Computed values

r²SCAN+rVV10 predicts that one Ru atom adsorbed on two Co monolayers grown pseudomorphically on Cu(100) (remark: this method missed its lab check on metal adatoms; the added element's arrangement is assumed) has an adsorption energy from the free atom (negative if bound) of -5.109 eV.
RPBE gives a single Ru adatom on Co(0001) with Cr in a quarter of its top layer (remark: the same calculation in r2SCAN+rVV10 missed its lab check on metal adatoms; functionals disagree on its spin; the added element's arrangement is assumed) an adsorption energy from the free atom (negative if bound) of -4.568 eV.
DFT-PBEsol gives a single W adatom on W(110) with Ni in a quarter of its top layer (remark: the same calculation in r2SCAN+rVV10 missed its lab check on metal adatoms; the added element's arrangement is assumed) an adsorption energy from the free atom (negative if bound) of -7.920 eV.
DFT-PBEsol predicts that an individual Ru ad-atom on Ru(0001) whose topmost layer has one in four atoms replaced by Ta (remark: the same calculation in r2SCAN+rVV10 missed its lab check on metal adatoms; functionals disagree on its spin; the added element's arrangement is assumed) has an adsorption energy from the free atom (negative if bound) of -6.567 eV.
DFT-PBEsol gives a single Mo adatom on Mo(110) with In in a quarter of its top layer (remark: the same calculation in r2SCAN+rVV10 missed its lab check on metal adatoms; the added element's arrangement is assumed) an adsorption energy from the free atom (negative if bound) of -5.650 eV.
RPBE predicts that an individual Ru adatom on Ti(0001) at +3% (tensile) in-plane biaxial strain (remark: the same calculation in r2SCAN+rVV10 missed its lab check on metal adatoms) has an adsorption energy from the free atom (negative if bound) of -6.331 eV.
RPBE predicts that a single Rh adatom on Rh(111) with Pd in a quarter of its top layer (remark: the same calculation in r2SCAN+rVV10 missed its lab check on metal adatoms; functionals disagree on its spin; the added element's arrangement is assumed) has an adsorption energy from the free atom (negative if bound) of -3.688 eV.
RPBE gives a single Cu adatom on one layer of pseudomorphic Ru on Ta(110) (remark: the same calculation in r2SCAN+rVV10 missed its lab check on metal adatoms; the clean slab's structure differs between functionals; the added element's arrangement is assumed) an adsorption energy from the free atom (negative if bound) of -2.807 eV.
r²SCAN+rVV10 predicts that a single Cu adatom on bare ZrN(100) (remark: this method missed its lab check on metal adatoms; the program warned about an electronic state) has an adsorption energy from the free atom (negative if bound) of -2.476 eV.
RPBE gives a single W adatom on bare RuAl(110) (remark: the same calculation in r2SCAN+rVV10 missed its lab check on metal adatoms) an adsorption energy from the free atom (negative if bound) of -5.703 eV.
RPBE predicts that one Rh atom adsorbed on bare NiSi(010) (Pnma, b < a and b < c) (remark: the same calculation in r2SCAN+rVV10 missed its lab check on metal adatoms; the thin slab distorts; the surface is metastable, as it has a lower form) has an adsorption energy from the free atom (negative if bound) of -6.025 eV.
rev-vdW-DF2 gives an isolated Ir adatom on the clean p(2×2) buckled-dimer Ge(100) surface (remark: the same calculation in r2SCAN+rVV10 missed its lab check on metal adatoms; the adatom is metastable, as it's lower once it enters or rearranges the surface) an adsorption energy from the free atom (negative if bound) of -6.073 eV.
rev-vdW-DF2 predicts that a single B adatom on one-layer MoS2 (remark: not checked against measurements; the adatom is metastable, as it's lower once it enters or rearranges the surface) has an adsorption energy from the free atom (negative if bound) of -2.736 eV.